Simulation summary

Q: What does HISS give for N on Si's site near the interface of SiO2 on Si(001) (model 3) (depth in Si = 3.9 Å, relative to interface 1) (remark: one site in one model; shallow levels aren't counted)?
A: The stable charge state at the Si VBM is 1 e and the q at EF = E_CBM of Si is -1 e.

Task: estimate the HISS result for H at an O vacancy near the interface of HfO2/SiO2 on Si(001) (structural model 2) (in amorphous SiO2, 0.8 Å from interface 1, where the upper (001) face of Si meets SiO2) (remark: one site in one model; shallow levels aren't counted; the passivant doesn't stay bonded at the defect; its depth differs with its charge).
Answer: stable charge state at the Si VBM 1 e and q at EF = E_CBM of Si -1 e